Simulation summary

freestanding polar orthorhombic (Pmn2_1) HfO2 (101) slab with 6 cation layers, hkl for a 3.4 × 5.1 × 3.8 Å cell, 1 × (F⁻ added on the + face, O → F on the − face) per 26 Å² cell by r²SCAN+rVV10 (remark: not checked against measurements; includes the effect of the field from its faces' net charge; it may have no barrier to the lower form; only metastable) => surface excess stress per side of the slab, parallel to the 5.09 Å cell axis (negative if compressive) -2.72 N/m, excess in-plane normal force per unit width per face perpendicular to the 5.09 Å cell edge (positive in tension) 4.35 N/m, absolute excess shear stress per surface along the 5.09 Å lattice vector 2.49 N/m